We ran r2SCAN+rVV10 on a Ga atom (bonded to 3 C, and to O of the surface) of intact adsorbed GaMe3 on hydroxylated monoclinic ZrO2(-111), with 4.5 bridging OH per nm² (coverage 0.75 per nm²) (remark: a bond of the surface opens) and found that its shortest Ga–C bond is 1.98 angstrom, its d_max(Ga–C) is 2.00 angstrom, its interatomic distance of the Ga-O bond (adsorbate to substrate) is 2.04 angstrom and its Δz above the uppermost heavy atom of the adsorbate-free surface is 1.9 angstrom.